[r2SCAN+rVV10] La4NiGa3 in Pmm2, neutral La-on-Ni antisite, 32-atom cell: density of states within about 0.4 eV of the Fermi energy = 0.852 states/eV per atom
[PBEsol] Nb₃Ni₂ in I4/mmm, No. 139, neutral Ni antisite on the Nb site (14-fold site), supercell of 25 atoms: density of states within about 0.4 eV of the Fermi energy = 1.014 states/eV per atom
[r2SCAN] V12CuGe3 in Pmmm, neutral Cu-on-V antisite (site 3 of 5), 32-atom cell: density of states within about 0.4 eV of the Fermi energy = 1.126 states/eV per atom
[PBEsol] Cr4GeSe8 in F-43m, neutral Ge-on-Se antisite (3-fold site), 26-atom cell: density of states within about 0.4 eV of the Fermi energy = 0.381 states/eV per atom, DOS spin polarization near EF = 39.65 %, total spin magnetic moment of the cell = 20.09 μ_B, maximum site-projected spin moment = 2.742 μ_B